First-principles data

With PBE, we obtain for SrAu(110) surface (No. 221) a work function of 2.7 eV.
With PBEsol, we obtain for m-ZrO2 with 1 Cl, 1 Nb and 1 O added and 1 Zr removed (configuration 432049) an energy relative to the starting structure of -0.72 eV.